DFT results

Calculations on the hafnium niobium carbide Hf₃NbC₄ (space group Pm3̄m, cubic) with LDA (remark: doubtful) yield an energy of mixing from HfC and NbC in the Fm-3m structure of -8.935 meV/atom.
Calculations on HfNb3C4 (space group Pm-3m) with GGA-PBE (remark: doubtful: it includes the strain energy of another functional's geometry) yield an energy of mixing from HfC and NbC in the Fm-3m structure of 3.419 meV/atom.